| formula | space group | case | theory | remark | result |
|---|---|---|---|---|---|
| a-InGaZnO$_4$ | - | O atom (bonded to 2 In, 1 Ga and 1 Zn at 1.94 to 2.19 Å), defect-free quenched configuration #5 | HSE06 on r2SCAN geometries | such values missed their lab check; a learned potential made the glass | C_Q(¹⁷O) 2.24 MHz |
| β-Si$_3$N$_4$(0001) with respective NH$_2$ and NH surface densities of 6.0 and 6.0 nm⁻² | - | reaction N-H* + SiH3(NiPr2) → N-SiH2(NiPr2)* + H2 (first ligand exchange), computational cell spanning 1.50 nm^2 | transition-state theory on rev-vdW-DF2//r2SCAN+rVV10 | r2SCAN+rVV10 missed its lab check on barriers; a higher saddle may lie on the way | log10 k for the surface reaction of the adsorbed reactant (k in s⁻¹, 100 °C) -5.4; log10 k for the surface reaction of the adsorbed reactant (k in s⁻¹, 200 °C) -1.7; log10 k for the surface reaction of the adsorbed reactant (k in s⁻¹, 300 °C) 0.7; log10 k for the surface reaction of the adsorbed reactant (k in s⁻¹, 400 °C) 2.4 |
| monoclinic hafnium dioxide | P2$_1$/c | interstitial Ag (Ag$_{\mathrm{i}}$), overall spin moment 0 μB when the defect charge is +1, 1 μB when it is 0 | HISS | one charge is never the lowest (negative U); such values missed their lab check | vertical excitation energy from the defect level to the CBM, initial charge state 0 1.98 eV |
| bare Ru(0001) slab | - | reaction C3H7O* → C3H6 + O* + H* at a full inhibitor layer of isopropanol (bound by iPrOH → C3H7O* + ½ H2; 3.8 per nm²), 1.57 nm² periodic slab model | transition-state theory on optB88-vdW//r2SCAN+rVV10 | r2SCAN+rVV10 missed its lab check on layers' densities and losses; other bonds change too; the loss may only thin the layer; the product can fall back, so it assumes a further step that takes 1 s; the products may lie far above their lowest places; the saddle may be that of another motion; with estimated vibrations | log10 of the net turnover frequency in s⁻¹ at 150 °C, neglecting competing reactions 1.8; log10 of the net turnover frequency in s⁻¹ at 250 °C, neglecting competing reactions 1.9; log10 of the net turnover frequency in s⁻¹ at 350 °C, neglecting competing reactions 1.5; log10 of the net turnover frequency in s⁻¹ at 450 °C, neglecting competing reactions 1.3 |
| gas-phase negative ion formation via e⁻ + POBr$_3$ → PBr$_3$ + O⁻ | - | - | ωB97M-V//ωB97X-D3(BJ) | not checked against measurements | minimum energy thermochemically required for the reaction at 0 K 3.57 eV |
| non-crystalline In-Zn oxide of metal composition In:Zn = 1:2 | - | O atom (bonded to 3 In and 1 Zn; 3.90 Å from the defect) at interstitial H (charge -1; as a hydroxyl; nearest metals Zn at 2.4 Å, In at 2.4 Å, In at 2.8 Å, Zn at 3.0 Å and In at 3.0 Å) | LAK on r2SCAN geometries | such values missed their lab check; a learned potential made the glass; it may ionize in a larger cell; metals trap two of the electrons, and in HSE06 such forms are almost never as stable as charge +1 | C_Q(¹⁷O) -2.43 MHz |
| amorphous SiO$_2$ with 4.1 Si-CH$_3$ groups/nm² | - | reaction RuO4 → RuO4* (with its Ru=O added across a bond of the surface's Si, which opens), 1.45 nm² periodic slab model | r2SCAN+rVV10 | not checked against measurements; may include the release of crowding strain; one patch of a glass that a learned potential made; the slab may have a lower form | reaction energy before product desorption, relative to the separated reactants 0.41 eV |
| TiO$_2$:Te (α-PbO$_2$ structure, 1 Te_Ti in the 8-f.u. cell) | - | SG P1, stress = 0 | HSE06 on r2SCAN+rVV10 geometries | not checked against measurements; the α-PbO2-type cell's phonons weren't tested | calculated bandgap 2.49 eV |
| SiH$_3$ adlayer on Si-terminated CoSi$_2$(111) | - | periodic surface cell of 1.12 square nanometres | optB88-vdW//rev-vdW-DF2 | not checked against measurements | E$_f$ per adsorbate at 6.3 nm⁻² (average, referenced to SiH$_4$(g) and H$_2$(g)) -0.55 eV; E$_f$ per adsorbate at 7.2 nm⁻² (average, referenced to SiH$_4$(g) and H$_2$(g)) -0.44 eV; E$_f$ per adsorbate at 8.1 nm⁻² (average, referenced to SiH$_4$(g) and H$_2$(g)) -0.32 eV |
| alpha-Al2O3 | R-3c | Br on O's site, net spin 1 μB at charge +2 and 0 μB at charge +1, in a metastable form at charge +2 | HSE | one charge is never the lowest (negative U); from an extrapolated curve; such barriers missed their lab check, and real ones can be far lower | hole capture barrier from Marcus theory (initial charge state +1) 0.22 eV |
| N replacing O, plus added H, near the interface of an amorphous HfO$_2$ layer on amorphous InGa$_3$Zn$_2$O$_8$ | - | within non-crystalline InGa$_3$Zn$_2$O$_8$, 6.4 Å from interface no. 1 | HSE | one site in one model; the passivant doesn't stay bonded at the defect; its depth differs with its charge; this method missed its lab check | Fermi-contact term A$_{iso}$ for N-14, atom of highest spin density, q = +1 32.5 MHz |
| otherwise hydrogen-terminated Si(001) 2x1 surface with rebonded SB-type steps | - | reaction AsH3(g) → AsH2* + H* (dissociative adsorption) at the two atoms of the upper terrace's last dimer (bare Si and bare Si), 4.73 nm² simulation cell | transition-state theory on r2SCAN+rVV10 | this method missed its lab check on barriers | log10 r (r in s⁻¹ per free site), from the gas phase at 1 Torr and 400 °C 3.4; log10 r (r in s⁻¹ per free site), from the gas phase at 1 Torr and 600 °C 3.3; log10 r (r in s⁻¹ per free site), from the gas phase at 1 Torr and 800 °C 3.2; log10 r (r in s⁻¹ per free site), from the gas phase at 1 Torr and 1000 °C 3.2; log10 k (s⁻¹) for barrier crossing from the adsorbed state, 400 °C 9.8; log10 k (s⁻¹) for barrier crossing from the adsorbed state, 600 °C 10.4 |
| gas-phase reaction SiH3(NMe2) → SiH(NMe2) + H2 | - | - | transition-state theory on ωB97M-V//PBE0-D3(BJ) | not checked against measurements | log10 of the HPL rate constant k∞ in s⁻¹ at 200 °C -14.8; log10 of the HPL rate constant k∞ in s⁻¹ at 300 °C -9.8; log10 of the HPL rate constant k∞ in s⁻¹ at 400 °C -6.3 |
| In-Ga-Zn oxide (amorphous, 2:1:2 metal atomic ratio) | - | Zn atom (bonded to 4 O; 3.11 Å from the defect) at interstitial H (charge +1; as a hydroxyl; nearest metals In at 2.5 Å, Zn at 2.7 Å, In at 2.8 Å, Ga at 2.9 Å and In at 3.1 Å) | r²SCAN | not checked against measurements; a learned potential made the glass; without the cell's charged background, about 0.2 eV higher per unit of positive charge; with the core hole its sign may differ | initial-state chemical shift of the Zn 1s binding energy from its mean in the defect-free film 0.11 eV; defect-induced initial-state shift in the Zn 1s binding energy of the same atom 0.08 eV |
| the gas-phase dissociative electron attachment e⁻ + TeMe(vinyl) → Te(vinyl) + CH3⁻ | - | - | ωB97M-V//ωB97X-D3(BJ) | not checked against measurements | minimum energy thermochemically required for the reaction at 0 K 2.14 eV |
| the gas-phase ion-pair formation e⁻ + GeF2(OH) → GeF2⁺ + OH⁻ + e⁻ | - | - | B2GP-PLYP-D3(BJ)//ωB97X-D3(BJ) | not checked against measurements | minimum energy thermochemically required for the reaction at 0 K 11.70 eV |